Computed values

[rev-vdW-DF2//r²SCAN+rVV10] hydroxylated α-cristobalite SiO2(101) (single silanols, 4.9 OH/nm²), reaction O-SiH3* + AcOH → O-SiH2(OAc)* + H2 (co-reactant's ligand exchange; following O-H* + SiH3(NiPr2) → O-SiH3* + HNiPr2; the grafted Si is bonded to one O of the surface), 1.63 nm² surface cell (remark: not checked against measurements): energy change on reactant adsorption (adsorbed minus separated) = -0.82 eV, reaction energy from separated reactants to separated products = -1.09 eV, E(separated products) − E(separated reactants) at the best site found = -1.33 eV, energy of reaction with all products still adsorbed, relative to the isolated reactants = -1.13 eV, gaseous product desorption energy = 0.04 eV
[HSE06-D3(BJ)//r²SCAN+rVV10] (110)-oriented germanium in which every top surface atom carries one H atom, etch step (*Ge)(*GeH)2Ge(NH2) + HF(g) → (*Ge)(*GeH)GeF(NH2) + *GeH2 (HF breaking the Ge-Ge chain bond), 1.36 nm² supercell (remark: not checked against measurements): energy change on adsorption of the intact reactant (negative if bound) = -0.60 eV, energy of the product state with respect to the non-interacting reactants = 0.89 eV, ΔE_rxn (separated reactants → product, best site found) = 0.73 eV
[HSE06-D3(BJ)//r²SCAN+rVV10] clean Si(001)-(2×1) with rebonded SB steps, reaction C2H2(g) → C2H2* (addition to dangling bonds; one C atom bonds to each site) at two neighbouring rebonded atoms at a step's foot (bare Si and bare Si), surface cell area 4.73 nm² (remark: not checked against measurements; a structure isn't fully relaxed; the steps were kept buckled, though a level form with spins is lower in some methods; the surface has already gained unpaired spins): energy of adsorption before reaction, with negative values for bound states = -3.10 eV